* wurtzite-derived Mg2SbN3: r2SCAN calculated bandgap 1.98 eV
* ScInS3 [Cmc21]: DD-r2SCANH with spin-orbit coupling calculated bandgap 3.03 eV